Calculations on MnRuRhGe in F-43m with v2-sregTM yield a magnetization M of 1.01 Bohr magnetons per atom.
Calculations on Ni₂Pd₂CuAg in P1̄ with r²SCAN yield a magnetization M of 0.30 Bohr magnetons per atom.